Calculated properties

B$_{3}$Mo [R$\bar{3}$m] by r2SCAN+SOC → density of states within about 0.2 eV of the Fermi level 0.117 states/eV per atom
MgNb2Si2 [P4/mbm] by HISS+SOC → computed band gap 0.0 eV
Au$_{2}$CaYZn$_{2}$ [C2/m] by HSE → volume 22 Å³ per atom
CsRb2Au3Sb2 [R-3m] by r²SCAN → density 6.836 g/cm³, mean distance to the nearest neighbour 3.069 Å, lattice constant a 6.602 Å, lattice constant c 21.97 Å, mean distance from the Sb site to its 3 nearest neighbours 2.665 Å
Br$_{5}$ClCs$_{2}$Rh [I4mm] by GGA-PBEsol → net magnetic moment 0.1 μB per atom
MoPtSe$_{4}$ [P$\bar{6}$m2] by rVV10 → bulk modulus 38 GPa
VNO [I41md], on the lattice of NbNO by HSE → computed smallest direct gap 1.728 eV
Mo$_{2}$Si$_{4}$TaTi [Pm] by GGA-PBEsol → resistivity at 300 K 65 μΩ cm
1T-HfSe$_{2}$ [P$\bar{3}$m1] by DD-PBE0 → computed band gap 1.0 eV [measured: band gap = 1.13 eV (CdI2 type, indirect, optical absorption)]
GaO$_{4}$Ta [Cmmm] by GGA-PBEsol → bulk modulus 207 GPa
zinc-blende CdS [F-43m] by PBEsol+D3(BJ) → computed smallest direct gap 0.932 eV [measured: band gap = 2.31 eV (zincblende, direct)]
SrPbFeNbO6 [F-43m] by r2SCAN+SOC (remark: not the ground state) → net magnetic moment 0.5 μB per atom